With r2SCAN meta-GGA, we obtain for Hf2ZrBi (P4/mmm) a shortest Hf–Bi distance of 3.11 Å and a shortest Hf–Zr distance of 3.11 Å.

Calculations on ZnSbI (Cmcm, No. 63) with r2SCAN+rVV10 yield a shortest Zn–Sb distance of 2.62 Å and a shortest Zn–I distance of 2.66 Å.

Calculations on RbRaNbS4 (P21/m, No. 11) with r2SCAN+rVV10 yield a shortest Nb–S distance of 2.26 Å, a shortest Ra–S distance of 3.23 Å and a shortest Rb–S distance of 3.37 Å.

Calculations on CeAlGeO (P4/nmm, No. 129) with r2SCAN meta-GGA yield a shortest Ce–O distance of 2.36 Å and a shortest Al–Ge distance of 2.57 Å.